First-principles data

compound; symmetry; case; functional; remark; result
O vacancy in the near-interface region of SiO2 on polar-face Al0.25Ga0.75N; -; 1.0 Å into the amorphous SiO2 from interface 1, the metal face, (0001), of Al0.25Ga0.75N against SiO2, at a site bonded to 1 Al + 1 Si; HSE06; "one site in one model; includes a wider rearrangement of the stack; this method missed its lab check"; U_eff = E(q+1) + E(q−1) − 2E(q) at q = +1 -0.79 eV
amorphous In-Ga-Zn oxide (In:Ga:Zn = 2:1:2); -; "O atom (bonded to 2 In and 1 Zn; 2.92 Å from the defect) at an O vacancy holding two H (charge 0; as two H on metals; the missing O was bonded to 1 In, 1 Ga and 1 Zn; nearest metals Ga at 1.7 Å, Zn at 2.1 Å, In at 2.2 Å, Zn at 3.4 Å and Ga at 3.5 Å)"; HSE06 on r2SCAN geometries; "such values missed their lab check; a learned potential made the glass"; ¹⁷O quadrupole coupling C_Q (eQV_zz/h) 5.94 MHz
amorphous InGaO_x (In/Ga = 1/5); -; O atom (of those within 4 Å) whose 1s level changes most at an O vacancy (charge +2); r2SCAN with half a core hole; "such values missed their lab check; a learned potential made the glass; some sites aren't minima in HSE06; most sites include a lasting rearrangement of the glass"; "centre of gravity of the oxygen K-edge absorption spectrum over 528–548 eV, with 1 eV broadening and calibration to the measured peak of ZnO, averaged across the 4 sites with 2 Ga as bonded neighbours 538.86 eV; centre of gravity of the oxygen K-edge absorption spectrum over 528–548 eV, with 1 eV broadening and calibration to the measured peak of ZnO, averaged across the 20 sites with 3 Ga as bonded neighbours 539.11 eV; O K-edge XAS centroid (528–548 eV, 1 eV broadening, calibrated to the measured ZnO peak), averaged over the 4 sites bonded to 2 In and 2 Ga 538.75 eV; O K-edge XAS centroid (528–548 eV, 1 eV broadening, calibrated to the measured ZnO peak), averaged over the 6 sites bonded to 1 In and 2 Ga 539.03 eV; avg. O K-edge XAS ΔE_onset (38 sites, ref. same atom without defect) -0.12 eV; O K-edge absorption onset shift relative to the same atom without the defect, minimum over 38 sites -1.84 eV"
osmium adatom on ruthenium (10-10); -; -; transition-state theory on r2SCAN+rVV10 with PBEsol's prefactor; "this method missed its lab check on barriers; the program warned about an electronic state; functionals disagree on its spin; the slab's magnetism may be an artefact; the prefactor is assumed, and may be tenfold off"; "rate per path of the adatom exchange mechanism with a surface-layer atom at 25 °C 6.2e-15 s⁻¹; rate per path of the adatom exchange mechanism with a surface-layer atom at 100 °C 1.4e-09 s⁻¹; rate per path of the adatom exchange mechanism with a surface-layer atom at 250 °C 0.0018 s⁻¹; rate per path of the adatom exchange mechanism with a surface-layer atom at 400 °C 4.4 s⁻¹"
amorphous mixed oxide of indium, gallium and zinc in the atomic proportions 2:3:1; -; "O atom (bonded to 1 In, 1 Ga and 2 Zn; 2.82 Å from the defect) at interstitial H (charge +1; as a hydroxyl; nearest metals Ga at 2.6 Å, Ga at 2.6 Å, In at 2.7 Å, Zn at 2.8 Å and Ga at 2.8 Å)"; HSE06 on r2SCAN geometries; "such values missed their lab check; a learned potential made the glass; includes a lasting rearrangement of the glass"; ¹⁷O quadrupole coupling C_Q (eQV_zz/h) 2.55 MHz
SiH2Cl2 adsorbed on the Si-terminated NiSi2(111) surface pre-covered by 8.7 Cl nm⁻²; -; 1.15 nm² cell; r2SCAN+rVV10//rev-vdW-DF2; "the same calculation in rev-vdW-DF2 missed its lab check on clean surfaces; the surface itself rearranges"; "adsorbate binding energy (negative = attractive) -0.25 eV; adsorption energy difference from the bare surface (positive if weaker) 0.11 eV"
amorphous mixed oxide of indium, gallium and zinc in the atomic proportions 3:2:1; -; "O atom (neighbours Ga at 1.82 Å (which has 4 O), In at 2.11 Å (5 O), In at 2.12 Å (6 O); 2.75 Å from the defect) at an O vacancy (charge +2; the missing O was bonded to 1 In and 2 Ga; nearest metals In at 2.2 Å, Ga at 2.4 Å, Ga at 3.2 Å, In at 3.7 Å and Ga at 3.8 Å), 1 eV broadening, energy scale calibrated to ZnO's measured peak"; r2SCAN with half a core hole; "not checked against measurements; a learned potential made the glass"; "O K-edge XAS peak cross-section (1st of 3 peaks) 1.14 Mb; O K-edge absorption cross section at the 2nd of 3 peaks 1.21 Mb; σ_peak (O K-edge XAS, peak 3 of 3) 0.73 Mb"
4H-CSi; P63mc, hexagonal; technetium on the silicon site, 4H polytype, charge +1, spin 1, on the quasi-cubic site of Si, about C3v symmetry, nucleus: Tc with 4 C at 1.97 to 1.99 Å, part of the defect and with the most spin; PBEsol on HSE06 geometries; -; Voronoi spin population of the atom 1.352 electrons
O2(ads) on β-Si3N4(10-10), surface termination 4.5 NH2/nm² + 4.5 NH/nm²; -; coverage 0.76 per nm², intact; rev-vdW-DF2//r2SCAN+rVV10; "not checked against measurements; at best metastable, as a reacted form is lower in r2SCAN+rVV10"; electronic adsorption energy ΔE_ads, exothermic negative -0.14 eV
amorphous HfO2 with 6.7 OH groups/nm²; -; "C atom (in a molecule with no bond to the surface; bonded to O and Mo; one of 6 alike) of intact adsorbed Mo(CO)6, coverage 0.84 per nm²"; HSE06 ΔSCF on r2SCAN+rVV10 geometries; "not checked against measurements; one small patch, and a learned potential made the glass; less sure, as electrons probably drifted into a level that the hole pulls down"; C 1s binding energy shift referenced to the C bonded to O and Mo in gas-phase hexacarbonylmolybdenum -0.81 eV
gas-phase ligand exchange Co(Me-amd)2 + BH3 → CoH(Me-amd) + BH2N(C(CH3)(NCH3))(CH3); -; Me-amd: N,N'-dimethylacetamidinate; transition-state theory with Eckart tunneling on r2SCAN-D4//ωB97X-D3(BJ); "not checked against measurements; in ωB97M-V at 300 °C it's limited by collisions, so only an upper bound; a far lower saddle may exist; overstated, as the saddle lies below the reactants; the pair may be trapped as a complex; a second search found a slower path, over a saddle"; "log10 of the bimolecular rate constant in cm³/(molecule·s) at 100 °C (high-pressure limit) -9.2; log10 of the bimolecular rate constant in cm³/(molecule·s) at 200 °C (high-pressure limit) -9.2; log10 of the bimolecular rate constant in cm³/(molecule·s) at 300 °C (high-pressure limit) -9.1; log10 of the bimolecular rate constant in cm³/(molecule·s) at 400 °C (high-pressure limit) -9.1"
rutile GeO2; P42/mnm, tetragonal; mercury on the germanium site, charge 0, spin 1, about D2h symmetry, nucleus: Ge with 6 O at 1.87 to 1.89 Å, 3.47 Å from the atom with the most spin, mean of 4 alike; HSE06; the isotropic part lacks core polarization; "smallest-magnitude principal value of the ⁷³Ge hyperfine tensor 1.68 MHz; intermediate-magnitude principal value of the ⁷³Ge hyperfine tensor 1.91 MHz; principal component of A(⁷³Ge) with the largest absolute value 1.96 MHz"